- monoclinic KPO₃ (potassium metaphosphate) [P2₁/c, monoclinic], sulfur on the oxygen site, 4e (0.27, 0.55, 0.03), under optimal growth conditions for forming this defect: r2SCAN with HSE06 band edges (remark: further charges may be stable) formation energy with Fermi level at valence band top (charge 0) 0.21 eV